Cd$_{3}$SSnTe$_{3}$ in Cm, #8, constrained to the Pb$_{3}$SnTe$_{3}$S lattice; r²SCAN; conduction-band effective mass: 0.17 m₀
AlCu$_{2}$Ni$_{3}$ in C2/m, #12; LDA (VWN); N(E) within ~0.2 eV of E$_{F}$: 0.473 states/eV per atom
ZnS in P3m1, +2% biaxial strain in the (10-10) plane, other dimensions held; HSE; computed min. direct gap: 3.154 eV; vs experiment: unstrained ZnS (zincblende, F-43m): band gap = 3.54 eV (300 K, direct)
Sr2CoGe in R3m, +2% uniaxial strain along [0001]; r²SCAN; N(E) within ~0.2 eV of E$_{F}$: 0.990 states/eV per atom; E$_{strained}$ − E$_{unstrained}$: 1.532 meV per atom; uniaxial stress (tension positive): 0.802 GPa
F$_{6}$NaRb$_{2}$Zn in Fm$\bar{3}$m, #225; HSE; ΔH$_{f}$: -2.39 eV atom⁻¹
CTe$_{2}$ in P4$_{2}$/mnm, #136, external pressure of 0.5 GPa; r2SCAN+D3(BJ); conduction-band effective mass: 0.57 m₀
CaCdLa in I4mm, #107; r²SCAN; N(E) within ~0.2 eV of E$_{F}$: 0.965 states/eV per atom; average Fermi velocity: 2.952 10⁵ m/s
FeCu2Al4 in I4/mmm; OFR2; computed bandgap: 0.00 eV
RuSiZr in Pnma, #62; GAM; ΔH$_{f}$: -1.08 eV atom⁻¹
Ca5In4Sn in P4/mmm; MACE-MPA-0 (machine-learned potential); B$_{0}$: 32 GPa
LiZrNiIn in P4/nmm; HISS+SOC; computed bandgap: 0.00 eV
Ag$_{2}$Au$_{9}$Co in C2/m, #12; EAM (force field); B$_{0}$: 163 GPa
CoPt$_{12}$Rh$_{3}$ in P4/mmm, #123; r²SCAN (remark: doubtful: it includes the strain energy of another functional's geometry); ΔH$_{f}$: -0.03 eV atom⁻¹
HfS$_{7}$Sn$_{3}$Te in Pm, #6; rev-vdW-DF2; ΔH$_{f}$: -0.72 eV atom⁻¹
SeSn$_{6}$Te in Pmm2, #25, -1.6% (010) biaxial strain; PET-OMAD-S (machine-learned potential); E$_{strained}$ − E$_{unstrained}$: 6.671 meV per atom; mean in-plane stress σ$_{∥}$ (positive = tensile): -2.538 GPa
IrRu$_{3}$ in P3m1, #156, -3.6% (0001) biaxial strain, out-of-plane dimension fixed; GGA-PBEsol; average nearest-neighbor distance ⟨d$_{NN}$⟩: 2.586 Å; min. Ru–1NN distance: 2.564 Å; first-shell Ru bond distance (max.): 2.650 Å